Calculations on the reaction SnH4(g) → SnH3* + H* (dissociative adsorption) at the two atoms of one dimer (bare Si and bare Si) on otherwise H-saturated Si(001)(2×1) (2.36 nm² supercell) with RPBE//r²SCAN+rVV10 (remark: r2SCAN+rVV10 missed its lab check on barriers; a lower path may exist) yield an activation barrier relative to the adsorbed state of 0.02 eV, a ΔE‡ measured from the infinitely separated reactants of -0.08 eV and a reverse activation energy of 1.99 eV.